Computed values

low-density a-InGaZnO₄ model with ρ = 5.24 g·cm⁻³, Zn atom (neighbours O at 1.90, 1.98, 1.99 and 2.20 Å; nearest metal Zn at 3.06 Å; 2.6 Å from the defect) at interstitial H (charge +1; as a hydroxyl; nearest metals Zn at 2.6 Å, In at 2.6 Å, In at 2.7 Å, Zn at 2.9 Å and Zn at 3.1 Å) by HSE06 ΔSCF on r2SCAN geometries (remark: not checked against measurements; a learned potential made the glass; without the cell's charged background, about 0.2 eV higher per unit of positive charge) -> Zn 2p chemical shift in binding energy, referenced to the average of all Zn sites in the defect-free film 0.32 eV
amorphous mixed oxide of indium, gallium and zinc in the atomic proportions 1:1:2, Zn atom (neighbours O at 1.90, 1.96, 1.99 and 2.13 Å; nearest metal Ga at 2.72 Å; 2.5 Å from the defect) at interstitial H (charge +1; as a hydroxyl; nearest metals In at 2.5 Å, Zn at 2.5 Å, In at 2.7 Å, In at 2.7 Å and Zn at 2.7 Å) by HSE06 ΔSCF on r2SCAN geometries (remark: not checked against measurements; a learned potential made the glass; without the cell's charged background, about 0.2 eV higher per unit of positive charge) -> Zn 2p chemical shift in binding energy, referenced to the average of all Zn sites in the defect-free film 0.48 eV
amorphous mixed oxide of indium, gallium and zinc in the atomic proportions 2:1:1, Zn atom (neighbours O at 1.89, 1.94 and 1.98 Å; H at 1.67 Å; nearest metal Zn at 2.99 Å; 1.67 Å from the defect) at an O vacancy holding one H (charge -1; as H on metal; the missing O was bonded to 3 In and 1 Zn; nearest metals Zn at 1.8 Å, In at 2.2 Å, In at 2.7 Å, In at 2.8 Å and In at 3.4 Å) by r2SCAN ΔSCF (remark: not checked against measurements; a learned potential made the glass; it may ionize in a larger cell; metals trap two of the electrons, and in HSE06 such forms are almost never as stable as charge +1; without the cell's charged background, about 0.2 eV higher per unit of positive charge) -> Zn 2p chemical shift in binding energy, referenced to the average of all Zn sites in the defect-free film 0.31 eV
amorphous mixed oxide of indium, gallium and zinc in the atomic proportions 1:3:6, metal atom (of those within 4 Å) whose 1s level changes most at interstitial H (charge +1) by HSE06 ΔSCF on r2SCAN geometries (remark: not checked against measurements; a learned potential made the glass; without the cell's charged background, about 0.2 eV higher per unit of positive charge; some sites aren't minima in HSE06; some sites include a lasting rearrangement of the glass) -> average Zn 2p binding energy shift for 10 sites occupied by Zn, with respect to the Zn average in the defect-free film 0.36 eV, Zn 2p BE shift vs. the defect-free film's Zn mean (lowest of 10 Zn sites) -0.28 eV, ΔBE(Zn 2p) relative to the Zn mean in the defect-free film (max of 10 Zn sites) 1.22 eV, Zn 2p XPS binding-energy shift from the element's average in the defect-free film (mean over the 3 sites 3-fold coordinated by O) 0.74 eV, Zn 2p XPS binding-energy shift from the element's average in the defect-free film (mean over the 5 sites 4-fold coordinated by O) 0.39 eV
wurtzite ZnO (P6₃mc, #186), Zn-site vanadium, charge +3, atom: Zn with 4 O at 1.92 to 2.23 Å, 3.3 Å from the defect by r2SCAN ΔSCF (remark: such values missed their lab check, which had only other elements) -> Zn 2p core-level shift relative to the perfect crystal 1.51 eV, initial-state Zn 2p binding-energy shift with respect to the pristine crystal 1.59 eV, final-state contribution to the Zn 2p core-level shift relative to the perfect crystal -0.08 eV
amorphous In-Ga-Zn oxide (In:Ga:Zn = 2:2:1), Zn atom (neighbours O at 1.89, 1.93, 1.95 and 2.08 Å; nearest metal Zn at 3.10 Å; 2.47 Å from the defect) at interstitial H (charge +1; as a hydroxyl; nearest metals Zn at 2.5 Å, Zn at 2.6 Å, Ga at 2.7 Å, In at 2.7 Å and In at 2.9 Å) by HSE06 ΔSCF on r2SCAN geometries (remark: not checked against measurements; a learned potential made the glass; without the cell's charged background, about 0.2 eV higher per unit of positive charge) -> Zn 2p chemical shift in binding energy, referenced to the average of all Zn sites in the defect-free film -0.29 eV
amorphous In-Ga-Zn oxide (In:Ga:Zn = 1:2:1), Zn atom (neighbours O at 1.92, 1.96 and 1.99 Å; H at 1.69 Å; nearest metal Ga at 2.91 Å; 1.69 Å from the defect) at an O vacancy holding one H (charge -1; as H on metal; the missing O was bonded to 1 Ga and 3 Zn; nearest metals Zn at 1.7 Å, Zn at 1.8 Å, Zn at 2.3 Å, Ga at 2.8 Å and In at 3.5 Å) by HSE06 ΔSCF on r2SCAN geometries (remark: not checked against measurements; a learned potential made the glass; metals trap two of the electrons, and in HSE06 such forms are almost never as stable as charge +1; without the cell's charged background, about 0.2 eV higher per unit of positive charge) -> Zn 2p chemical shift in binding energy, referenced to the average of all Zn sites in the defect-free film 0.27 eV
amorphous mixed oxide of indium, gallium and zinc in the atomic proportions 1:1:4, Zn atom (neighbours O at 1.92, 2.01 and 2.01 Å; H at 1.66 Å; nearest metal Zn at 2.57 Å; 1.66 Å from the defect) at interstitial H (charge -1; as H on metal; nearest metals Zn at 1.7 Å, Zn at 1.8 Å, Zn at 2.4 Å, Zn at 2.6 Å and Zn at 2.6 Å) by HSE06 ΔSCF on r2SCAN geometries (remark: not checked against measurements; a learned potential made the glass; usually not the lowest form at this charge; without the cell's charged background, about 0.2 eV higher per unit of positive charge) -> Zn 2p chemical shift in binding energy, referenced to the average of all Zn sites in the defect-free film 0.20 eV
amorphous mixed oxide of indium, gallium and zinc in the atomic proportions 5:1:3, Zn atom (neighbours O at 1.94, 2.02 and 2.03 Å; H at 1.65 Å; nearest metal Zn at 2.87 Å; 1.65 Å from the defect) at interstitial H (charge -1; as H on metal; nearest metals Zn at 1.7 Å, In at 1.8 Å, Zn at 2.6 Å, Zn at 3.1 Å and Ga at 3.2 Å) by HSE06 ΔSCF on r2SCAN geometries (remark: not checked against measurements; a learned potential made the glass; usually not the lowest form at this charge; without the cell's charged background, about 0.2 eV higher per unit of positive charge) -> Zn 2p chemical shift in binding energy, referenced to the average of all Zn sites in the defect-free film -0.07 eV
non-crystalline Ga-Zn oxide of metal composition Ga:Zn = 1:5, Zn atom (with a share of the trapped electrons; neighbours O at 1.94, 1.95 and 1.99 Å; nearest metal Zn at 2.58 Å; 2.07 Å from the defect) at an O vacancy (charge 0; the missing O was bonded to 4 Zn; nearest metals Zn at 1.5 Å, Zn at 1.7 Å, Zn at 2.0 Å, Zn at 2.1 Å and Zn at 2.8 Å) by HSE06 ΔSCF on r2SCAN geometries (remark: not checked against measurements; a learned potential made the glass) -> Zn 2p chemical shift in binding energy, referenced to the average of all Zn sites in the defect-free film 0.45 eV
non-crystalline In-Zn oxide of metal composition In:Zn = 1:3, Zn atom (neighbours O at 1.93, 1.98 and 2.00 Å; H at 1.69 Å; nearest metal Zn at 2.83 Å; 1.69 Å from the defect) at an O vacancy holding one H (charge +1; as H on metal; the missing O was bonded to 1 In and 3 Zn; nearest metals Zn at 1.9 Å, Zn at 2.0 Å, In at 2.3 Å, Zn at 2.4 Å and Zn at 3.1 Å) by HSE06 ΔSCF on r2SCAN geometries (remark: not checked against measurements; a learned potential made the glass; without the cell's charged background, about 0.2 eV higher per unit of positive charge) -> Zn 2p chemical shift in binding energy, referenced to the average of all Zn sites in the defect-free film 0.59 eV
amorphous In-Ga-Zn oxide (In:Ga:Zn = 3:1:1), Zn atom (neighbours O at 1.97, 2.00 and 2.00 Å; H at 1.76 Å; nearest metal In at 3.08 Å; 1.76 Å from the defect) at an O vacancy holding two H (charge +2; as one H on metal and a hydroxyl; the missing O was bonded to 1 In and 3 Zn; nearest metals In at 2.0 Å, Zn at 2.1 Å, Zn at 2.3 Å, Zn at 2.8 Å and Zn at 3.1 Å) by LAK ΔSCF on r2SCAN geometries (remark: not checked against measurements; a learned potential made the glass; without the cell's charged background, about 0.2 eV higher per unit of positive charge) -> Zn 2p chemical shift in binding energy, referenced to the average of all Zn sites in the defect-free film 0.57 eV